Computed values

Task: estimate the scalar-relativistic r2SCAN result for a two-atom system of uncharged Ba and W in free space (lowest-lying electronic state obtained).
Answer: energy of the HOMO with the atoms 2.6 Å apart -2.62 eV

Task: estimate the HSE06 on r2SCAN geometries result for SiC (#186) (4H phase, sheared along [-12-10] on (10-11), remaining stresses zero) (remark: the same calculation in r2SCAN missed its lab check).
Answer: ideal shear strength τ_max (estimated at the strain where the r2SCAN stress peaks) 39.6 GPa

Q: What does DFT-PBEsol give for polar orthorhombic (Pca21) HfO2 with Al on 12.5% of the cation sites and Ta on 12.5% of the cation sites (stress-free, one Hf24Al4Ta4O64 SQS, homogeneous ferroelectric reversal, oxygen shifting across the cation planes via the Pbcm phase) (remark: not checked against measurements)?
A: The ferroelectric switching barrier is 154.2 meV per formula unit, the energy difference between the reversed and initial states at fixed dopant positions is 2.3 meV per formula unit and the ferroelectric polarization Ps along c, half of the total reversal 2P_s is 81.0 μC/cm².

Q: What does HSE06 ΔSCF on r2SCAN+rVV10 geometries give for a surface N atom (bonded to H and 2 Hf, and to Hf of the adsorbate; 0.1 Å below the adsorbate-free surface's top heavy atom) beside the adsorbed product of the step N-H* + HfCl4 → N-HfCl3* + HCl on amino-functionalized (001) facet of monoclinic-phase HfO2, carrying 3.8 NH2 bridges and 3.8 OH bridges per nm² (adsorption density 0.95 nm⁻²) (remark: its lab check passed, but had no case like this; the surface is metastable, as it has a lower form; the product may have lower forms)?
A: The N 1s core-level binding energy (CLBE, from the surface's pre-adsorption vacuum level, aligned to one measured peak) is 400.98 eV.

Q: What does DFT-r2SCAN give for B at the Si position adjacent to an O vacancy defect in α-quartz SiO2 (#154) (q = +1, point group C1)?
A: The average B–O bond length over 3 bonds to the defect B is 1.367 Å and the total spin moment m_spin is 0 μB.

Task: estimate the one-shot HSE06 on r2SCAN+rVV10 orbitals and geometries result for a freestanding (100)-oriented ZrO2 thin film 6 cation layers thick, cut from the ferroelectric orthorhombic Pca2_1 phase (polar axis along c, each face with 1 extra O in peroxide form per 26 Å² surface cell) (remark: this method missed its lab check; it may have no barrier to the lower form; only metastable; the k-mesh can miss a band edge).
Answer: ionisation energy from the bulk band edge (mean of both faces) 8.43 eV

Task: estimate the a collision-limit estimate on ωB97M-V//PBE0-D3(BJ) result for the gas-phase reaction AuCl(C2Me2) → AuCl + butyne (C2Me2: 2-butyne, butyne: 2-butyne) (remark: not checked against measurements).
Answer: log10 of the upper limit to the high-pressure-limit rate constant (s⁻¹) at 200 °C -3.3, log10 of the upper limit to the high-pressure-limit rate constant (s⁻¹) at 300 °C 0.3 and log10 of the upper limit to the high-pressure-limit rate constant (s⁻¹) at 400 °C 2.8

Q: What does DFT-r2SCAN give for C at the Σ5 (001) twist grain boundary in fcc Cu (one solute atom per 0.64 nm²) (remark: only its sign was checked against measurements)?
A: The Rice-Wang change in work of separation per solute atom, solute at its most stable site on either fracture surface (negative if embrittling) is -0.30 eV and the segregation-induced change in ideal work of fracture per unit area, solute at its most stable site on either fracture surface is -0.08 J/m2.